We ran optB88-vdW//rev-vdW-DF2 on the dissociation of adsorbed HCOOH into adsorbed COOH and H on Ni(111) (remark: the same calculation in rev-vdW-DF2 missed its lab check) and found that its ETS − EIS, with the adsorbed reactant as initial state is 0.59 eV and its Ea,app (from the gas-phase reactant) is -0.12 eV.
When CH3C(C)CHC(C)CH3* → CH3C(C)CH* + CH3CC* on Ru(0001) precovered with 3.9 N atoms/nm² (cell cross-section 1.02 nm^2) is calculated with optB88-vdW//rev-vdW-DF2 (remark: the same calculation in rev-vdW-DF2 missed its lab check on clean surfaces' barriers; the layer rearranges into a higher form than its reference, and a lower one may exist; the search may have missed a lower arrangement of the layer), the ETS − EIS, with the adsorbed reactant as initial state is 1.57 eV, the reverse activation barrier from the separately adsorbed products is 0.72 eV and the transition-state energy relative to that on the clean surface, both referenced to the gas phase is 1.01 eV.
When the reaction Cu(hfac)2* → Cu(hfac)* + hfac* on Al-terminated θ-CuAl2(001) precovered with 3.8 CH3 per nm² (1.83 nm² cell, hfac: hexafluoroacetylacetonate) is calculated with rev-vdW-DF2 (remark: this method missed its lab check on clean surfaces' barriers; the surface itself rearranges; it may split as it lands; the saddle has no imaginary mode on a rigid slab; the search may have missed a lower arrangement of the layer), the ETS − EIS, with the adsorbed reactant as initial state is 0.13 eV.
When bond cleavage in MoCl3* yielding MoCl2* and Cl* on the Mo/N-terminated (001) facet of β-phase Mo2N is calculated with rev-vdW-DF2 (remark: this method missed its lab check), the ETS − EIS, with the adsorbed reactant as initial state is 0.00 eV.
We ran RPBE//rev-vdW-DF2 on the reaction MoOF* → MoF* + O* on Mo(321) and found that its ETS − EIS, with the adsorbed reactant as initial state is 0.36 eV.
When Si2(ads) → 2 Si(ads) on mixed-terminated (Al/Ir) IrAl(110) is calculated with rev-vdW-DF2 (remark: this method missed its lab check; the saddle is mainly another motion than the bond's breaking), the ETS − EIS, with the adsorbed reactant as initial state is 0.07 eV.
When the reaction IrCp(CO)* → Ir(CO)* + (Cp)* on Si-terminated IrSi(011) (axes b < a < c) is calculated with r2SCAN+rVV10//rev-vdW-DF2 (remark: the same calculation in rev-vdW-DF2 missed its lab check), the ETS − EIS, with the adsorbed reactant as initial state is 0.23 eV.
We ran r2SCAN+rVV10//rev-vdW-DF2 on the conversion of adsorbed Ti(NH)I3 to adsorbed Ti(HI)NI2 on the N/Ti-terminated TiN(100) surface (remark: the same calculation in rev-vdW-DF2 missed its lab check) and found that its ETS − EIS, with the adsorbed reactant as initial state is 2.69 eV.